Compound, Space group, System, Method, Remark, Ionization energy [eV]
F6InVZn (11-20), "P312, No. 149", film thickness 10.7 Å, HSE06, -, 6.94
INaNiO6 (11-20), "P312, No. 149", film thickness 7.4 Å, PBEsol, -, 6.63
AsCaLaSe (11-20), "R3m, No. 160", film thickness 10.7 Å, HISS, -, 4.22
BaCaSi (010), "Pnma, No. 62", film thickness 7.5 Å, PBEsol, -, 2.84
ordered Rb0.5K0.5ZnP (11-20), "P-3m1, No. 164", film thickness 10.1 Å, LDA, -, 3.62
SrV2O6 (strontium metavanadate), "C2/m, No. 12", "(010) slab, film thickness 5.4 Å", r2SCAN, -, 6.82
GeO2 (germanium(IV) oxide), -, "film with its surfaces parallel to the (001) planes, roughly 10 Å in thickness, outermost O sites occupied by S", HISS, -, 6.03
ordered WS1.4Se0.6, -, nanosheet, HSE06, doubtful, 5.75
Se3Ta2 (010), "P21/m, No. 11", film thickness 5.0 Å, PBEsol, -, 4.67
AlAsGaN (100), "Pmn21, No. 31", film thickness 8.7 Å, HISS, -, 5.73
In3SeF7, -, sheet, r2SCAN+rVV10, doubtful, 7.85
BrK3O (100), "P4/mbm, No. 127", film thickness 10.9 Å, SCAN+rVV10, -, 1.73
Br4Cu2Zn (101), "I-42m, No. 121", film thickness 10.0 Å, r2SCAN, -, 5.61
Cl2FRb (110), "P4/mmm, No. 123", film thickness 11.2 Å, r2SCAN+rVV10, -, 6.36
Ca2ZnO3, Cmc21, "(110) surface, 11.2 Å film", EV93, "doubtful: the cells may differ in a second way, such as a distortion that only some of them made, so their differences needn't come from the stated change", 3.24
Ge2Sc2Se5 (010), "Cm, No. 8", film thickness 8.2 Å, HISS, -, 5.67
Cd2HgTe3, Cmc21, "(110) surface, 13.8 Å film", PBEsol, -, 5.20
ordered In0.4Al0.6P0.4As0.6 (100), "Imm2, No. 44", film thickness 4.1 Å, PBEsol, -, 5.26
LiS2Y (001), "I41/amd, No. 141", film thickness 11.0 Å, r2SCAN+rVV10, -, 5.13
trigonal Cl6InNa3 (0001), -, film thickness 6.2 Å, HSE12s, -, 7.95
Ca4GeS5, -, "(100) film, about 9 Å thick (on the ordered crystal's own axes), with Zn for the outermost Ca", PBEsol, -, 5.43
N2Si (110), "Pa-3, No. 205", film thickness 4.7 Å, r2SCAN, -, 5.31
RbTlI2, R3m, "(11-20) surface, 7.4 Å film", HISS, -, 5.81
CaGeO6Se (11-20), "P312, No. 149", film thickness 9.8 Å, HISS+SOC, -, 9.10
BrHSTl2, -, "film with its surfaces parallel to the (100) planes, ca. 12 Å thick, in the ordered crystal's own setting, outermost Tl sites occupied by Cs", HSEsol, -, 4.62
Li2NiO2, -, "film with its surfaces parallel to the (0001) planes, roughly 10 Å in thickness, outermost Li sites occupied by Cu", HSE06, -, 4.36
KTlCdSnTe4, I222, "(001) surface, 12.7 Å film", HSEsol, -, 5.95
ordered CaCuP0.5As0.5 (11-20), "P-6m2, No. 187", film thickness 6.1 Å, BEEF-vdW, -, 4.41
chalcopyrite MgSb2Sn (110), -, film thickness 9.2 Å, vdW-DF3-opt1, -, 4.97
Ag2Se3Si (010), "P21/c, No. 14", film thickness 3.4 Å, r2SCAN, -, 5.61
AsP, R-3m, "sheet, 1 layer", PBEsol+D3, doubtful, 5.55
ordered Ga0.2Al0.8P0.2Sb0.8 (100), "Imm2, No. 44", film thickness 6.4 Å, WC, -, 4.94